First-principles data

| Compound | System | Theory | Remark | Core-level Cl 2p3/2 binding energy (from the Fermi level, calibrated to one measured line) [eV] |
|---|---|---|---|---|
| clean NiSi(010) surface (indexed in Pnma with b as the shortest axis) | Cl atom (in Cl3Nb; bonded to Nb, and to Si of the surface; Cl-Nb 2.91 Å, Cl-surface Si 2.13 Å) of reacted NbCl5 (split into Cl3Nb (on Ni and Si), Cl (on Si) and Cl (on Ni and Si)), surface coverage 0.89 nm⁻² | RPBE ΔSCF on r2SCAN+rVV10 geometries | its lab check passed, but had no case like this; the thin slab distorts; the surface is metastable, as it has a lower form; other products may be lower | 198.58 |